GW (G0W0 from r²SCAN) run on PbS2 (0 1 0) [No. 58], 10.5 Å thin film finished: calculated smallest valence-to-conduction band gap at the same k-point = 1.674 eV